With HSE06, we obtain for a (11-20) slab of hexagonal VCsCl3 (film thickness 10.8 Å) (remark: not the ground state) a calculated electronic band gap of 2.73 eV.
With HISS, we obtain for MoCr3V10Ti2 (Pmmm) an electronic density of states near the Fermi level (within about 0.4 eV) of 0.934 states/eV per atom and an excess enthalpy over a mechanical mixture of I4/mmm TiV5Mo2 and I4/mmm TiV5Cr2 of -0.145 meV atom⁻¹.
With HLE16, we obtain for substitutional rhodium on the ruthenium site in RuNaF6 (R-3) (substituted fraction x = 1/4) a net spin magnetisation per cell of 11 μ_B and a maximum local spin moment of 2.286 μ_B.
With SCAN+rVV10, we obtain for a (110) slab of Pd2CaSb (Pnma) (film thickness 7.8 Å) an electronic density of states near the Fermi level (within about 0.2 eV) of 0.548 states/eV per atom.
With HSE06, we obtain for a (11-20) slab of MnScCsBr6 (P312) (film thickness 6.8 Å) a maximum local spin moment of 4.526 μ_B.
With r²SCAN, we obtain for a neutral Co interstitial in La6CoZn2 (P-62m) (27-atom cell, from the pure elements) a formation energy E_f of 0.22 eV.
Calculations on substitutional zirconium on the bismuth site in BiLiCs2Cl6 (Fm-3m) (substituted fraction x = 1/4) with HSE06 (remark: doubtful: it includes the strain energy of another functional's geometry) yield a substitutional energy of -3.29 eV.
With LDA, we obtain for an ultrathin sheet of NbTeSeI2 (C2/m) (1-layer-thick film) an electron affinity χ of 3.80 eV.